At the LDA level, the (10-10) face of trigonal CHf2N (space group P-3m1, no. 164) (t_film = 10.9 Å) shows a vacuum work function of 3.62 eV.

At the PBE+rVV10L level, the (11-20) face of rhombohedral CoCu intermetallic (space group R-3m, no. 166) (t_film = 7.5 Å) shows a vacuum work function of 4.47 eV.

According to PBEsol, a 2D slab of 1T-PtSSe (4 monolayers) (remark: doubtful) has a vacuum work function of 5.56 eV.

At the BLYP level, a (010) slab of GeLaPt2Si (~11 Å slab cut parallel to {100} of the tetragonal parent structure, with Lu occupying the outermost La sites) shows a vacuum work function of 3.93 eV.

According to r2SCAN, a 2D slab of tetragonal AsBiIn2 (space group P4mm, no. 99) (3 monolayers) (remark: doubtful) has a vacuum work function of 4.25 eV.

According to PBE, the (10-10) face of rhombohedral ordered In0.5Al0.5N (space group R-3m, no. 166) (t_film = 3.6 Å) has a vacuum work function of 4.40 eV.

According to revPBE, the (010) face of orthorhombic CoNiCu intermetallic (space group Imm2, no. 44) (t_film = 8.8 Å) has a vacuum work function of 4.67 eV.

According to r2SCAN, the (110) face of δ-titanium hydride (t_film = 7.8 Å) has a vacuum work function of 3.09 eV.

At the PBEsol level, the (001) face of monoclinic CoAl (cobalt aluminide) (space group C2/m, no. 12) (t_film = 15.5 Å) shows a vacuum work function of 4.45 eV.

At the PBEsol level, the (110) face of tetragonal WCu intermetallic (space group P4/mmm, no. 123) (t_film = 11.2 Å) shows a vacuum work function of 4.48 eV.

According to r2SCAN+rVV10, a sheet of NbW2S4Se2 (space group Cm) (1 layer) (remark: doubtful) has a vacuum work function of 5.93 eV.

At the PBEsol level, the (110) surface of W2Mo (space group C2/m) (9.0 Å film) shows a vacuum work function of 4.05 eV.

According to r2SCAN, the (110) surface of PdAsSe (space group P213) (12.9 Å film) has a vacuum work function of 5.17 eV.

At the LDA level, the (110) face of tetragonal TaVC2 (tantalum vanadium carbide) (space group P4/mmm, no. 123) (t_film = 10.8 Å) shows a vacuum work function of 4.22 eV.

According to PBE, the (110) face of tetragonal Hf2Au intermetallic (space group I4/mmm, no. 139) (t_film = 9.1 Å) has a vacuum work function of 3.87 eV.

At the LDA level, the (11-20) face of hexagonal MnBi (manganese bismuth) (space group P63/mmc, no. 194) (t_film = 8.3 Å) shows a vacuum work function of 4.38 eV.